Relaxed structures from a DFT study of an In vacancy near the interface of Al2O3 on In0.5Ga0.5As(110)

They can include metastable forms and reference structures, such as a clean host or a free molecule. Learned potentials proposed many of the starting structures, and made any amorphous part.

A periodic cell (Al120As108Ga60H8In47O180, charge -2, net moment 1 μB), relaxed in HSE06:
523
Lattice="11.849 12.4576 0 -11.849 12.4576 0 0.4713 -0.3127 30.4117" pbc="T T T"
As 1.626 4.147 0.169
As 1.618 8.243 0.201
As -4.494 8.267 0.195
As 7.358 8.272 0.19
As 1.638 16.603 0.151
As 1.616 20.725 0.195
As -10.221 12.481 0.319
As 1.622 12.453 0.311
As -4.035 16.604 0.435
As 7.793 16.613 0.442
Ga 3.096 6.192 0.488
Ga 3.076 18.681 0.493
Ga -2.953 6.459 0.693
Ga -2.913 10.031 0.738
Ga 8.941 10.035 0.742
Ga -2.788 14.371 0.666
Ga 9.074 14.398 0.709
Ga -2.957 18.92 0.673
Ga -9.132 10.338 0.843
Ga 2.719 10.305 0.844
As -4.116 12.29 0.837
As 7.751 12.3 0.836
Ga -9.081 14.596 0.888
Ga 2.741 14.569 0.889
H -3.3 12.297 2.115
H 8.576 12.311 2.11
In 0.214 16.608 2.364
In 0.261 20.714 2.449
In 0.359 4.143 2.505
In -5.797 8.235 2.485
In 0.261 8.207 2.461
In 6.05 8.219 2.481
In -11.69 12.42 2.517
In 0.157 12.368 2.498
In -5.744 16.639 2.502
In 6.086 16.641 2.506
As -1.395 6.168 2.558
As 4.433 6.177 2.583
As -1.399 10.247 2.645
As -7.452 10.288 2.629
As 4.409 10.278 2.617
As -1.36 14.503 2.635
As 4.448 14.581 2.631
As -1.409 18.68 2.564
As 4.42 18.652 2.581
As -1.399 22.74 2.648
As -1.35 2.094 2.664
In -6.025 12.434 2.719
In 5.856 12.413 2.715
As -7.406 14.61 2.659
Ga 3.066 6.026 4.646
Ga -2.809 6.14 4.629
As -4.21 8.228 4.597
As 1.758 8.185 4.611
As 7.632 8.266 4.592
As 1.718 12.395 4.62
As -10.14 12.472 4.643
As -4.192 16.577 4.621
As 1.684 16.592 4.578
As 7.635 16.551 4.599
Ga -2.824 18.66 4.64
As 1.724 20.717 4.625
Ga -2.856 10.306 4.666
Ga 3.054 10.287 4.699
Ga 8.991 10.348 4.674
Ga -8.815 10.37 4.709
As -4.249 12.404 4.678
As 7.613 12.438 4.677
Ga -2.858 14.486 4.654
Ga 3.051 14.515 4.703
Ga -8.876 14.665 4.715
Ga 3.103 18.642 4.662
Ga 9.066 14.503 4.758
As 1.484 4.163 4.879
In 0.049 0.213 6.69
As -1.344 2.453 6.713
As -1.469 6.018 6.713
As 4.437 6.171 6.718
In 0.14 8.113 6.665
In 6.037 8.222 6.684
In -5.805 8.255 6.685
As -7.388 10.346 6.722
As -1.456 10.252 6.704
As 4.464 10.325 6.721
In 0.109 12.368 6.689
As -1.473 14.466 6.713
In -5.817 16.568 6.704
In 0.097 16.573 6.667
In 6.06 16.574 6.701
As 4.448 18.637 6.724
As -1.472 18.673 6.717
In 0.087 20.79 6.67
As -1.456 22.917 6.705
In 6.044 12.413 6.771
In -5.833 12.456 6.773
As -7.432 14.514 6.756
As 4.444 14.499 6.752
As 1.508 4.115 8.457
Ga -8.807 10.381 8.749
As -10.151 12.474 8.749
Ga 9.078 14.496 8.678
As 1.686 20.744 8.749
Ga 3.006 6.037 8.762
Ga -2.837 6.119 8.794
As -4.189 8.23 8.754
As 1.718 8.208 8.754
As 7.652 8.266 8.759
Ga -2.841 10.32 8.76
Ga 3.058 10.297 8.754
Ga 9.003 10.361 8.752
As -4.205 12.408 8.823
As 1.702 12.396 8.772
As 7.653 12.442 8.823
Ga -2.843 14.485 8.791
Ga 3.051 14.491 8.809
Ga -8.864 14.636 8.814
As 7.619 16.53 8.803
As -4.207 16.558 8.787
As 1.681 16.569 8.769
Ga -2.847 18.64 8.792
Ga 3.044 18.655 8.758
In 0.224 4.084 10.721
In 0.114 -0.005 10.829
As -1.481 2.072 10.833
As 4.449 6.17 10.788
In -5.806 8.248 10.823
In 0.109 8.239 10.817
In 6.039 8.235 10.825
As -7.381 10.342 10.775
As -1.493 10.327 10.831
As 4.474 10.334 10.782
As 4.44 18.641 10.801
In 0.106 20.745 10.84
As -1.494 22.82 10.827
As -1.455 6.135 10.869
In -5.832 12.449 10.888
In 0.114 12.403 10.855
In 6.036 12.435 10.883
As -7.431 14.506 10.881
As -1.482 14.488 10.874
As 4.417 14.487 10.896
In -5.813 16.558 10.868
In 0.116 16.559 10.876
In 6.021 16.557 10.862
As -1.473 18.644 10.877
Ga 3.108 6.167 12.843
Ga -8.698 10.346 12.848
Ga 3.151 10.319 12.848
Ga -2.947 10.358 12.835
Ga 8.906 10.364 12.831
As 1.746 4.1 12.902
Ga -2.853 6.169 12.914
As -4.25 8.232 12.936
As 7.597 8.24 12.941
As 1.745 8.257 12.876
As -10.109 12.391 12.91
As 1.737 12.37 12.927
Ga -2.879 14.494 12.933
Ga 8.989 14.5 12.889
As 1.753 16.561 12.94
Ga -2.864 18.64 12.938
Ga 3.093 18.652 12.854
As 1.741 20.738 12.89
As -4.279 12.453 12.999
As 7.579 12.461 12.996
Ga -8.741 14.48 12.992
Ga 3.094 14.459 13.001
As -4.25 16.575 12.982
As 7.59 16.573 12.97
As -1.587 10.292 14.85
As -1.399 2.068 14.912
In 0.097 8.325 14.908
As -7.277 10.405 14.873
As 4.572 10.402 14.873
In -0.008 12.348 14.871
In 11.847 12.361 14.855
As -1.395 14.519 14.932
In 0.093 20.798 14.924
As -1.587 22.763 14.851
In 0.193 4.114 14.991
As -1.424 6.18 14.97
As 4.363 6.175 14.972
In -5.854 8.226 15.025
In 5.993 8.222 15.029
In 0.185 16.575 15.022
As -1.421 18.646 14.982
As 4.363 18.635 14.97
As -7.406 14.461 15.148
As 4.442 14.459 15.143
In -5.874 16.553 15.069
In 5.974 16.552 15.054
In -5.617 12.463 15.301
In 6.238 12.46 15.293
Ga 2.598 6.452 16.692
Ga -8.837 10.307 16.734
Ga 3.01 10.296 16.731
Ga 2.601 18.913 16.692
Ga -2.912 10.283 16.928
Ga 8.937 10.287 16.929
As -10.248 12.368 16.923
As 1.609 12.365 16.923
As -3.972 16.349 16.939
As 7.87 16.352 16.928
Ga -2.842 6.064 16.977
Ga -9.053 14.485 17.017
Ga 2.797 14.485 17.016
Ga -2.844 18.523 16.987
As 1.358 8.481 17.131
As 1.366 20.943 17.139
As -4.285 8.096 17.166
As 7.564 8.098 17.168
Ga -2.347 14.317 17.202
Ga 9.493 14.325 17.177
As 1.464 4.248 17.312
As 1.471 16.708 17.323
As -4.03 12.466 17.436
As 7.817 12.471 17.435
H -7.889 10.407 18.007
H 3.951 10.392 18.01
H -4.728 16.448 18.246
H 7.118 16.444 18.237
O 3.572 6.629 18.334
O -1.518 9.967 18.3
O 3.578 19.085 18.333
O -1.519 22.422 18.301
O -1.122 2.756 18.422
O -1.111 15.226 18.431
O -1.903 5.518 18.837
O -1.899 17.98 18.846
O -8.458 13.902 18.905
O 3.393 13.904 18.902
Al -0.579 4.361 19.017
Al -0.569 16.831 19.036
O -1.396 12.889 19.097
O 10.444 12.88 19.11
O -6.873 16.512 19.148
O 4.979 16.51 19.147
Al -0.859 11.312 19.223
Al 10.991 11.308 19.224
Al -9.755 12.589 19.288
Al 2.097 12.591 19.288
Al 3.784 5.275 19.408
Al 3.789 17.731 19.407
Al 3.861 7.842 19.574
Al -4.808 8.432 19.618
Al 7.039 8.434 19.62
O -6.685 9.018 19.585
O 5.163 9.019 19.587
Al 3.862 20.297 19.574
Al -2.111 9.087 19.737
O -3.801 9.859 19.697
O 8.047 9.861 19.698
O 0.801 11.159 19.738
Al -2.112 21.543 19.738
O 0.801 23.612 19.738
Al -0.711 1.781 19.948
O -3.087 7.644 19.877
O -3.09 20.103 19.881
Al -0.705 14.243 19.95
Al -7.835 15.129 20
Al 4.017 15.129 19.999
O -5.581 11.556 20.076
O 6.269 11.557 20.075
O 2.778 4.071 20.239
Al -2.847 6.009 20.25
O 2.781 16.529 20.239
O 1.092 1.348 20.27
Al -6.992 10.604 20.336
Al 4.858 10.606 20.338
O -8.645 11.273 20.26
O 3.204 11.276 20.261
O 1.096 13.807 20.271
Al -2.851 18.468 20.253
O 2.307 8.368 20.355
O -5.918 14.747 20.427
O 5.934 14.746 20.426
Al -5.619 16.465 20.407
Al 6.234 16.464 20.407
O 0.744 18.172 20.445
O 2.307 20.82 20.356
O -4.503 5.37 20.54
O 0.751 5.723 20.452
O 4.522 6.493 20.519
Al 1.897 10.103 20.548
O -4.506 17.828 20.542
O 4.525 18.949 20.518
Al 1.897 22.556 20.548
O -0.921 3.589 20.698
O -0.561 8.523 20.684
O -0.917 16.047 20.708
O -0.562 20.976 20.684
O -1.781 10.707 20.78
O 10.068 10.701 20.783
Al -3.748 11.186 20.772
Al 8.106 11.186 20.775
Al -5.536 13.121 20.77
Al 6.316 13.121 20.77
Al 0.804 7.398 20.925
Al 0.802 19.85 20.92
O -3.809 12.967 21.128
O 8.042 12.966 21.132
O -5.155 7.936 21.394
O 6.692 7.937 21.396
Al 1.665 4.615 21.499
Al 1.666 17.069 21.498
Al 5.929 6.313 21.609
Al 5.933 18.77 21.607
O -1.181 13.657 21.707
O 10.668 13.661 21.713
O -8.313 14.59 21.684
O 3.54 14.589 21.682
Al 1.841 1.78 21.794
Al 1.846 14.236 21.796
O -2.011 5.913 21.868
O -6.412 16.955 21.923
O 5.441 16.954 21.923
O -2.015 18.37 21.87
Al -0.666 9.927 21.984
Al -0.664 22.383 21.985
O -6.874 10.175 22.11
O 4.976 10.178 22.113
O -6.618 12.858 22.082
O 5.237 12.86 22.084
Al -1.619 4.178 22.229
O 1.193 9.948 22.162
Al -2.839 13.855 22.241
Al 9.01 13.856 22.245
Al -1.623 16.637 22.232
O 1.194 22.403 22.163
O -4.095 10.471 22.402
O 7.754 10.472 22.404
O 1.126 3.197 22.518
O 1.131 15.653 22.52
Al -5.397 9.244 22.55
Al 6.451 9.245 22.553
O -3.101 15.588 22.61
O 8.749 15.59 22.612
O 2.621 5.425 22.738
O 0.576 7.086 22.737
O 2.623 17.883 22.733
O 0.575 19.537 22.732
Al -1.214 7.135 23.008
O -10.441 12.956 22.968
O 1.409 12.954 22.968
Al -7.037 14.416 23.002
Al 4.816 14.416 23.002
Al -1.214 19.593 23.005
Al -0.387 12.869 23.067
Al 11.461 12.87 23.071
O 5.189 6.583 23.178
O -1.426 8.864 23.193
Al -7.097 11.595 23.244
Al 4.755 11.597 23.246
O 5.191 19.041 23.175
O -1.424 21.321 23.194
Al 4.317 5.019 23.346
O -0.808 11.228 23.298
O 11.042 11.228 23.298
Al 4.32 17.476 23.345
O -0.717 4.372 23.724
Al 1.964 9.654 23.729
O -2.906 12.881 23.718
O 8.944 12.882 23.723
O -0.717 16.828 23.723
Al 1.966 22.112 23.73
O 2.891 8.173 23.84
O 2.891 20.629 23.838
Al 1.964 6.611 23.93
O -5.403 14.412 23.888
O 6.448 14.414 23.891
Al 1.964 19.068 23.926
Al -3.895 11.376 23.954
Al 7.955 11.377 23.956
O 4.275 15.863 24.05
O -8.646 10.889 24.143
O 3.201 10.891 24.143
Al -4.254 15.742 24.112
Al 7.598 15.745 24.115
O -7.573 15.864 24.052
O -5.714 8.719 24.181
O 6.133 8.72 24.184
O -5.593 11.678 24.185
O 6.257 11.68 24.191
O -7.765 13.179 24.164
O 4.085 13.18 24.162
Al 0.466 2.984 24.307
Al 0.467 15.44 24.304
O -0.667 1.546 24.384
Al 4.524 7.637 24.411
O -0.668 14.004 24.379
Al 4.525 20.095 24.407
Al -9.51 13.017 24.494
Al 2.342 13.013 24.493
O -1.725 6.693 24.625
Al -1.132 10.029 24.601
O -1.724 19.15 24.623
Al -1.131 22.486 24.601
O -4.914 17.198 24.653
O 6.93 17.197 24.657
O 3.595 6.019 24.918
O 0.695 9.676 24.918
O 3.596 18.475 24.914
O 0.695 22.132 24.918
O 2.063 2.234 24.957
O -2.982 10.268 24.956
O 8.867 10.267 24.956
O 2.062 14.688 24.958
Al -2.347 13.726 25.233
Al 9.504 13.729 25.239
Al -0.612 5.323 25.269
Al -5.854 13.107 25.277
Al 6.002 13.112 25.279
Al -0.612 17.781 25.266
O 0.905 6.389 25.4
O -3.031 15.362 25.351
O 8.819 15.365 25.354
O 0.906 18.845 25.396
Al -8.159 15.241 25.585
Al 3.69 15.239 25.583
O 0.247 3.832 25.864
Al -5.295 8.493 25.9
Al 6.553 8.494 25.902
O 0.247 16.289 25.861
Al -8.526 11.04 25.987
Al 3.323 11.033 25.986
O -9.805 12.256 26.047
O 2.049 12.256 26.048
O -4.131 12.914 25.955
O 7.719 12.917 25.961
O -4.322 6.998 26.07
O -7.027 8.16 26.123
O 4.822 8.162 26.127
O -4.322 19.457 26.069
Al -2.573 7.018 26.159
Al -2.573 19.477 26.156
O -6.909 11.467 26.294
O 4.937 11.465 26.299
O -6.835 14.254 26.335
O 5.012 14.252 26.335
Al -4.996 17.755 26.283
Al 6.851 17.755 26.287
O -1.077 10.31 26.37
O -1.076 22.768 26.369
Al 3.776 5.604 26.65
Al 3.777 18.063 26.647
O 2.988 3.981 26.744
O 2.988 16.438 26.741
O -1.652 5.634 26.762
O 2.522 9.708 26.823
Al 0.652 9.942 26.773
Al -2.863 10.089 26.782
Al 8.987 10.091 26.783
O -1.652 18.092 26.758
O 2.524 22.167 26.82
Al 0.653 22.402 26.773
O -4.71 9.808 26.911
O 7.139 9.808 26.914
O -1.765 13.863 26.88
O 10.083 13.869 26.886
O 5.372 5.424 27.061
Al 1.177 6.814 27.148
O 5.37 17.885 27.066
Al 1.178 19.272 27.144
Al -2.865 15.498 27.154
Al 8.984 15.499 27.16
Al 1.318 3.662 27.273
O -2.397 8.362 27.276
Al 1.319 16.119 27.267
O -2.396 20.819 27.275
O 2.896 6.961 27.43
O 2.896 19.419 27.428
Al 3.736 8.562 27.517
O -4.118 16.753 27.479
O 7.729 16.754 27.482
Al 3.737 21.021 27.51
O 0.298 8.274 27.581
O 0.299 20.73 27.579
Al -6.086 10.729 27.677
Al 5.764 10.728 27.681
Al -3.923 12.791 27.72
Al 7.929 12.793 27.727
O 0.943 1.964 27.826
Al 1.759 12.764 27.847
O 0.943 14.422 27.823
Al -10.091 12.763 27.855
O 0.739 17.726 27.947
O 0.737 5.269 27.95
O 0.496 11.445 27.959
O -2.774 11.458 27.969
O 9.077 11.458 27.971
O 0.499 23.897 27.962
Al -6.884 13.658 28.081
Al 4.965 13.658 28.082
O -8.441 12.978 28.223
O 3.403 12.986 28.235
Al -0.765 14.301 28.243
Al -0.765 1.844 28.254
O -1.445 3.498 28.313
O -5.56 12.326 28.287
O 6.289 12.327 28.289
O -3.805 14.438 28.269
O 8.039 14.441 28.272
O -1.442 15.954 28.304
Al -0.996 5.202 28.357
Al -0.996 17.659 28.35
O -7.102 9.577 28.459
O 4.747 9.578 28.464
Al -1.187 8.247 28.622
Al -1.187 20.706 28.621
Al -1.129 11.472 28.787
Al 10.723 11.474 28.792
Al -4.891 15.767 28.858
Al 6.953 15.768 28.861
O -6.411 15.019 29.012
O 5.431 15.021 29.013
O -1.345 6.603 29.342
O -1.34 19.058 29.34
O -1.276 9.806 29.483
O 10.702 13.148 29.497
O -1.154 13.152 29.495
O -1.273 22.263 29.484
H 4.621 5.918 29.727
H 4.614 18.369 29.745
